compound & symmetry & system & theory & remark & result \\
\hline
amorphous In-Ga-Zn-O (In:Ga:Zn = 4:1:1) & - & O atom (bonded to 3 In; 3.76 Å from the defect) at an O vacancy holding one H (charge -1; as H on metal; the missing O was bonded to 3 In and 1 Zn; nearest metals Ga at 1.7 Å, In at 1.7 Å, In at 2.5 Å, In at 2.9 Å and Zn at 3.2 Å) & DFT-r2SCAN & such values missed their lab check; a learned potential made the glass; metals trap two of the electrons, and in HSE06 such forms are almost never as stable as charge +1 & ¹⁷O NMR quadrupolar coupling parameter C_Q 5.86 MHz; asymmetry parameter of the nuclear quadrupole interaction 0.66 \\
the reaction cyclo[CH(O)CH2CH2CHCHCH2CH2CH]* → cod* + O* on Rh(211) & - & cod: 1,5-cyclooctadiene & harmonic transition-state theory on r2SCAN+rVV10//rev-vdW-DF2 & the same calculation in rev-vdW-DF2 missed its lab check on barriers; the slab's lower magnetic state isn't used & log₁₀ of the forward rate constant kf (s⁻¹) at 200 °C 3.9; log₁₀ of the forward rate constant kf (s⁻¹) at 300 °C 5.6; log₁₀ of the forward rate constant kf (s⁻¹) at 400 °C 6.8; log10 of the reverse reaction rate per site in s⁻¹ at unit coverages and 300 °C -1.7 \\
the gas-phase reaction AlEtCl2 → AlCl2 + Et & - & - & a collision-limit estimate on r2SCAN-D4//PBE0-D3(BJ) & not checked against measurements & upper limit of log10 k∞ (k∞ in s⁻¹) at 200 °C -13.4; upper limit of log10 k∞ (k∞ in s⁻¹) at 300 °C -7.7; upper limit of log10 k∞ (k∞ in s⁻¹) at 400 °C -3.7 \\
an NbOI2-type monolayer of NbOI2 & - & at +2% strain along the metal-oxygen chain axis with the other axis held, relaxed from a polar start & r2SCAN+rVV10 & not checked against measurements & calculated band gap 1.3 eV \\
4-layer stack of BN in Ab Bc Cb Ba stacking & - & sites lettered from the bottom, anions in capitals & DFT (LDA) & not checked against measurements & calculated band gap 4.0 eV \\
wurtzite AlN alloyed with Lu at 50% of the cation sites & - & stress-free, one quasi-random Al24Lu24N48 cell, single domain & DFT-HSE06 & not checked against measurements & stiffness tensor element c11 223 GPa; stiffness tensor element c12 126 GPa; stiffness tensor element c13 122 GPa; stiffness tensor element c33 167 GPa; stiffness tensor element c44 90 GPa \\
Zn at the Σ3 (112)[1-10] symmetric tilt grain boundary in fcc Cu & - & one solute atom per 0.63 nm² & DFT-r2SCAN & only its sign was checked against measurements & Rice-Wang change in work of separation per solute atom, solute left in its as-cleaved position (negative if embrittling) -0.18 eV; change in the Griffith work of interfacial separation due to the solute (solute left at the site where cleavage finds it) -0.05 J/m² \\
Al & Fm-3m & Be on Al's site at the coherent twin boundary on (111) & RPBE on rescaled r2SCAN geometries (VASP) & not checked against measurements & segregation energy at the site closest to the fault plane (negative = bound) 0.040 eV; E_seg at the most stable site near the fault, negative for binding -0.011 eV \\
Ru(0001), with a quarter layer of O in hcp hollows (2×2) & - & bis(ethylcyclopentadienyl)ruthenium adsorbed, 1.01 nm² cell & optB88-vdW//r2SCAN+rVV10 & not checked against measurements; crowded by its periodic images & molecular ΔE_ads (negative for binding) -1.40 eV \\
the gas-phase dissociative ionization e⁻ + RhO(OH) → Rh(OH) + O⁺ + 2 e⁻ & - & - & CCSD(T)//ωB97X-D3(BJ) & not checked against measurements; some of this molecule's thresholds have a large triples correction & reaction threshold energy from thermochemistry at 0 K 17.84 eV \\
amorphous Al₂O₃ surface bearing 7.2 OH groups per nm² & - & tricarbonyl(cycloheptatriene)molybdenum adsorbed on a full inhibitor layer of acetylacetone (enol) (bound by Hacac + OH* → C5H7O2* + H2O; 3.6 per nm²), 1.11 nm² cell & transition-state theory on ωB97M-V//r2SCAN+rVV10 & not checked against measurements; one patch of a glass that a learned potential made; the slab has a lower form; with estimated vibrations & Ea(molecular desorption, 250 °C) in the Arrhenius rate law 0.66 eV; log10 of the molecular desorption rate constant in s⁻¹ at 150 °C 10.0; log10 of the molecular desorption rate constant in s⁻¹ at 250 °C 11.6; log10 of the molecular desorption rate constant in s⁻¹ at 350 °C 12.6 \\
clean W(110) surface & - & reaction [C2H5O]* + HfCp(NMe2)3 → NMe2* + [C2H5O]Hf(C5H5)(NMe2)2 (HfCp(NMe2)3 = (cyclopentadienyl)tris(dimethylamido)hafnium) at a full inhibitor layer of ethanol (bound by EtOH → C2H5O* + ½ H2; 6.7 per nm²), 1.48 nm² cell, gas at 10 Pa & transition-state theory on r2SCAN+rVV10 & not checked against measurements; an inhibitor lifts off the surface, over an unknown barrier; from a constrained structure, not a true saddle; with estimated vibrations & log10 A (s⁻¹), reaction from the adsorbed state, 250 °C 8.2; decadic logarithm of the rate coefficient in s⁻¹ for reaction out of the adsorbed state at 250 °C -35.4 \\
extra Zn atom in amorphous fluorosilicate glass (SiOF) with 7% F & - & charge +2, Fermi level at mid-gap, mean over cells' lowest sites & DFT-r2SCAN & not checked against measurements; the glass is a bond-switching model & solution energy with respect to elemental bulk Zn 3.12 eV; formation energy with μ_Zn set to the energy of an isolated Zn atom 1.64 eV \\
*CH₃CH(CH₃)NCCH₃ → *CH₃CH(CH₃)NCCH₂ + *H on the Al/Ni-terminated NiAl(110) facet & - & - & optB88-vdW//rev-vdW-DF2 & not checked against measurements & reaction energy with each species adsorbed separately 0.41 eV \\
the reaction CH3CCH* → CH3CC* + H* on Si-terminated NiSi2(111) & - & - & harmonic transition-state theory on r2SCAN+rVV10//rev-vdW-DF2 & the same calculation in rev-vdW-DF2 missed its lab check on barriers & log₁₀ of the forward rate constant kf (s⁻¹) at 200 °C -1.2; log₁₀ of the forward rate constant kf (s⁻¹) at 300 °C 1.4; log₁₀ of the forward rate constant kf (s⁻¹) at 400 °C 3.3; log10 of the reverse reaction rate per site in s⁻¹ at unit coverages and 300 °C 6.7; log10 γ at 300 °C, γ = reaction probability per gas-surface collision -0.1 \\
gas-phase dissociation MoOCl(OEt)⁻ → MoOCl + OEt⁻ & - & - & ωB97M-V//ωB97X-D3(BJ) & not checked against measurements & dissociation energy at 0 K 4.11 eV \\
dried a-SiO₂ with strained, exposed Si sites and 1.4 free OH/nm² & - & reaction PH2(tBu) → C4H10P* + H* (by P-H scission, with the H going to the surface's O, opening one of the surface's Si-O bonds; PH2(tBu) = (tert-butyl)phosphine), 1.45 nm² cell & ωB97M-V//r2SCAN+rVV10 & r2SCAN+rVV10 missed its lab check on barriers; one patch of a glass that a learned potential made; the slab has a lower form & activation energy from the adsorbed state 1.10 eV; saddle-point energy relative to the isolated reactants -0.10 eV \\
F on O's site in amorphous Ga-Zn oxide (Ga:Zn = 1:5) & - & at an O site originally bonded to Ga at 1.80 Å, Zn at 1.89 Å, Zn at 1.98 Å & HSE06 (relaxed in HSE06) & a learned potential made the glass; not checked against measurements; one site in one model & V_O filling energy per ½F₂ (charge 0 vacant, +1 occupied, εF at the CBM, negative if energy is released) -4.12 eV; V_O filling energy per ½F₂ (charge +2 vacant, +1 occupied, εF at the CBM, negative if energy is released) -5.04 eV \\
Ta(CH3NCH2)(N(CH3)2) adsorbed on N-terminated ε-TaN(10-11) & - & - & r2SCAN+rVV10//rev-vdW-DF2 & the same calculation in rev-vdW-DF2 missed its lab check & reaction energy to form it from solid tantalum and gaseous CH₄, NH₃ and H₂ 1.45 eV \\
solid Al2(tmeda)(Me)6 & - & molecular crystal, space group P21/c, 2 formula units per primitive cell & r2SCAN-D4//rev-vdW-DF2 & the same calculation in rev-vdW-DF2 missed its lab check on differences between like compounds; melting and decomposition are ignored; this method overstates metal-organics' vapor pressures, on average over tenfold; a very soft mode may overstate the entropy and pressure & log₁₀(P_sat/Pa) at 25 °C -2.7; log₁₀(P_sat/Pa) at 100 °C 1.6; log₁₀(P_sat/Pa) at 150 °C 3.5; log₁₀(P_sat/Pa) at 200 °C 5.1; T_sub(P_vap = 1 Torr) 386 K \\
NbC & Fm-3m & slip by 1/2[1-10] on (111) & LDA on r2SCAN geometries & not checked against measurements & γ_usf, relaxed parallel as well as perpendicular to the slip plane 1730 mJ/m² \\
a-Si₃N₄ surface bearing 4.3 NH₂ groups and 4.3 NH groups per nm² & - & (benzene)(1,3-cyclohexadiene)ruthenium adsorbed on a full inhibitor layer of acetic acid (bound by AcOH + NH2* → C2H3O2* + NH3; 4.3 per nm²), 1.16 nm² cell & r2SCAN+rVV10 & one patch of a glass that a learned potential made; the slab has a lower form & shortest H–O distance between the molecule and an inhibitor (H in the molecule, O in the inhibitor) 2.44 Å; height of the precursor Ru atom above the topmost heavy atom of the undisturbed layer 1.6 Å; total Bader charge of the adsorbed molecule 0.02 e \\
gas-phase reaction PH2(NiPr2) → PH + HNiPr2 & - & - & transition-state theory on ωB97M-V//PBE0-D3(BJ) & not checked against measurements; the products need a change of spin & log10 of the high-pressure-limit unimolecular rate constant k∞ in s⁻¹ at 200 °C -10.8; log10 of the high-pressure-limit unimolecular rate constant k∞ in s⁻¹ at 300 °C -6.5; log10 of the high-pressure-limit unimolecular rate constant k∞ in s⁻¹ at 400 °C -3.5 \\
missing O atom at the (010) 180° domain wall of ferroelectric orthorhombic Hf₀.₅Zr₀.₅O₂ (space group Pca2₁) & - & with the tetragonal pattern reversed and the polar layers in register, which is locally Pbca, cations ordered in planes that alternate along c, at +1% biaxial strain across the polar axis, charge 0, defect at (0.25, 0.25, 0.25) of the non-polar parent's cell, 4-fold O site, one defect per 53 Å² of wall & HSE06 on r2SCAN+rVV10 geometries & not checked against measurements & trapping energy of the defect at the domain wall, positive if attractive 0.014 eV; absolute energy difference between the two domains 0.016 eV \\
InGaZnO4 (R3m) with Sn on 25% of the Ga sites (3.1×10²¹ cm⁻³) & - & crystal with Ga and Zn in separate layers, periodic array of neutral dopants, at the undoped r2SCAN lattice, no spin-orbit coupling & TASK on r2SCAN geometries & not checked against measurements; the Fermi level is uncertain & electron Fermi energy referenced to the conduction band edge 1.741 eV \\
4H-carborundum & - & chromium-for-silicon substitution, 4H polytype, charge 0, spin 1, on the quasi-cubic site of Si, about C3v symmetry, nucleus: Cr with 4 C at 1.94 to 1.97 Å, part of the defect and with the most spin & DD-PBE0 on HSE06 geometries & not checked against measurements & ⁵³Cr quadrupolar coupling constant CQ -2.98 MHz \\
an O vacancy with 2 La in place of 2 Hf beside it near the interface of amorphous HfO2 on amorphous InGaZn4O7 & - & 0.2 Å into the amorphous HfO2 from interface 1 & DFT-HSE06 & one site in one model; the defect moves or rebonds away from this site; a lower structure may be missing; a hybrid's energy for a metal is a doubtful reference; not checked against measurements & passivation reaction energy (negative if exothermic) exchanging atoms with double hcp La and hcp Hf (Fermi level at mid-gap of amorphous InGaZn4O7) 4.97 eV \\
amorphous In-Ga-Zn-O (In:Ga:Zn = 3:1:2) & - & O atom (bonded to 1 In and 2 Zn; 3.86 Å from the defect) at interstitial H (charge -1; as H on metal; nearest metals In at 1.8 Å, Ga at 2.2 Å, Zn at 2.3 Å, In at 3.1 Å and In at 3.3 Å) & DFT-r2SCAN & such values missed their lab check; a learned potential made the glass; usually not the lowest form at this charge & ¹⁷O NMR quadrupolar coupling parameter C_Q 3.08 MHz; asymmetry parameter of the nuclear quadrupole interaction 0.35 \\
low-density amorphous InGaZnO₄ (5.24 g/cm³) & - & O atom (neighbours Ga at 1.89 Å (which has 4 O), Ga at 1.91 Å (5 O), Zn at 2.04 Å (4 O), In at 2.42 Å (5 O)), defect-free, quenched sample 2, 1 eV broadening, energy scale calibrated to ZnO's measured peak & r2SCAN with a full core hole & such values missed their lab check; a learned potential made the glass & E_onset (O K-edge, σ = 0.25 Mb) 532.83 eV; intensity-weighted mean energy of the O K-edge absorption (528–548 eV) 538.44 eV; position of the 1st of 2 absorption peaks at the O K edge 534.8 eV; E_peak (O K-edge XAS, 2nd of 2 peaks) 541.8 eV \\
Si(OH)(OSiH₃)₃···CH₃CH₂SCH₃ product complex formed from CH₃CH₂SH and Si(OCH₃)(OSiH₃)₃ in the gas phase & - & singlet; second reactant: a molecular model of a methoxy group; surface modeled: silica & ωB97X-D3(BJ) & - & H-S bond length (bond that breaks during the reaction) 2.25 Å; H-S Mayer bond order (bond broken by the reaction) 0.14; C-O bond length (bond that breaks during the reaction) 3.71 Å; C-O Mayer bond order (bond broken by the reaction) 0.00; H–O distance (bond formed in the reaction) 0.98 Å; Mayer bond order of the H–O bond formed in the reaction 0.86 \\
Mn segregant at the N-terminated Cu(111)/WC-type TaN(0001) coincidence interface & - & one solute atom per 0.66 nm², matched at 4:3 surface cells, rotated by 30°, TaN strained by -0.6% and -0.6% & DFT-r2SCAN & not checked against measurements; an idealized interface, with no sites tried inside the TaN & solute segregation energy to the lowest-energy site from a substitutional site in bulk Cu (negative if bound) -0.92 eV \\
Hf₀.₅Zr₀.₅O₂ (polar orthorhombic Pca2₁) doped with La on 6.25% of the cation sublattice and charge-balanced by vacancies on 1.56% of O sites & - & stress-free, one quasi-random Hf15Zr15La2O63 cell, uniform polarization reversal with oxygen crossing the cation planes, through Pbcm & r2SCAN+rVV10 & not checked against measurements & ferroelectric switching energy barrier 136.1 meV per formula unit; end-point energy difference of the switching path (final minus initial) at fixed dopant arrangement 5.7 meV per formula unit; c-axis spontaneous polarization, half the polarization change on switching 65.4 μC/cm2 \\